compound & space group & system & theory & remark & substitutional energy [eV] \\
\hline
Fe$_{13}$Ga$_{3}$ & Amm2, No. 38 & point defect $\mathrm{Cd_{Ga}}$ (next to 12 Fe and 2 Ga), 1 out of 6 & DFT-PBEsol & - & 1.9 \\
Mg2ZrPt3 & P4/mmm & Hf substituting for Zr, 1 in 4 & DFT-HSE06 & doubtful: it includes the strain energy of another functional's geometry & -0.1 \\
GaAlNSb & Cc & C substituting for N, 1 in 8 & DFT-PBEsol & - & 2.3 \\
Cu$_{2}$S$_{4}$SnZn & Pmn2$_{1}$, No. 31 & point defect $\mathrm{I_{S}}$ (site 3 of 3), 1 out of 16 & SOGGA & doubtful: it includes the strain energy of another functional's geometry & 1.1 \\
RuTiV & I4mm, No. 107 & point defect $\mathrm{Nb_{Ti}}$, 1 out of 9 & DFT-HSE06 & - & 0.5 \\
Ca$_{2}$CuGa$_{4}$Pt$_{3}$ & P-4m2, No. 115 & point defect $\mathrm{Sc_{Ca}}$, 1 out of 8 & DFT-PBEsol & - & 0.2 \\
Ge-III & - & point defect $\mathrm{Rh_{Ge}}$ (site 2 of 2), 1 out of 24 & DFT-PBEsol & - & 0.5 \\
BaO$_{3}$Ti & C222$_{1}$, No. 20 & point defect $\mathrm{Br_{O}}$ (site 5 of 5), 1 out of 18 & DFT-PBEsol & - & 4.1 \\
AgNCO & P21/m & Se substituting for C, 1 in 8 & rVV10 & - & 2.7 \\
6R-TaS2 & R3m & Cd substituting for Ta (site 2 of 2), 1 in 8 & r2SCAN+rVV10 & - & 4.0 \\
GeLaPtSi & P2$_{1}$/m, No. 11 & point defect $\mathrm{Al_{Ge}}$, 1 out of 8 & AM05 & doubtful: it includes the strain energy of another functional's geometry & 0.3 \\
As$_{2}$Pd$_{4}$Sc & P4$_{2}$/mnm, No. 136 & point defect $\mathrm{Pb_{As}}$, 1 out of 8 & PET-OMat-S (machine-learned potential) & - & 1.1 \\